Computed values

N$_2$H$_8$K$_{10}$NaZn$_6$RhF$_{28}$ (P1)
functional: r2SCAN+rVV10
energy above competing phases: 33 meV/atom

In2SnTa2O6 (C2/m)
functional: DFT-HSE06
density: 7.34 g/cm³
energy above competing phases: 98 meV/atom